Calculated properties

Formula, System, Method, Remark, Isotropic ⁶⁹Ga hyperfine coupling a [MHz], Axial ⁶⁹Ga hyperfine coupling b (A∥ = a + 2b) [MHz]
alpha-GaN, "F-Al pair (F_i–Al_Ga), charge 0, spin 1/2, about Cs symmetry, nucleus: Ga with 4 N at 1.88 to 1.95 Å, 1.88 Å from the atom with the most spin", r2SCAN on HSE06 geometries, this charge is never the stable one; the isotropic part lacks core polarization; in a test radical the isotropic part was over 25% off the all-electron value, -108, 1.27
monoclinic Ga2O3, "In-Be pair (In_Ga–Be_Ga), charge 0, spin 1/2, on the Ga site with 4 O at a mean 1.84 Å and the Ga site with 6 O at a mean 2.00 Å, about C1 symmetry, nucleus: Ga with 4 O at 1.83 to 1.87 Å, 3.15 Å from the atom with the most spin", DD-PBE0 on HSE06 geometries, the isotropic part lacks core polarization, -6.77, 0.50